Calculated properties

With BEEF-vdW on rev-vdW-DF2 geometries, we obtain for an ordered monolayer of the thiol C6HF5S (R-SH → RS* + ½ H2, R = pentafluorophenyl) on bare Al(111) (2.9 molecules per nm², 1 per cell) (remark: this kind of calculation missed its lab check; such changes were mostly too negative; a thicker slab binds a little more weakly) a change in work function on coating of 0.73 eV.
Calculations on an ordered monolayer of the phosphonic acid C2H7O3P (R-PO(OH)2 → RPO3H* + ½ H2, R = ethyl) on (111) face of bare nickel (3.85 molecules per nm², 1 per cell) with optB88-vdW on rev-vdW-DF2 geometries (remark: this kind of calculation missed its lab check; such changes were mostly too negative; noisy by about 0.05 eV) yield a change in work function on coating of -1.10 eV.
With optB88-vdW on rev-vdW-DF2 geometries, we obtain for an ordered monolayer of the carboxylic acid C7H6O2 (R-COOH → RCOO* + ½ H2, R = phenyl) on pristine RuAl(110) (3.99 molecules per nm², 2 per cell) (remark: this kind of calculation missed its lab check; r2SCAN+rVV10's magnetism here may be an artefact; such changes were mostly too negative; noisy by about 0.05 eV) a change in work function on coating of -1.50 eV.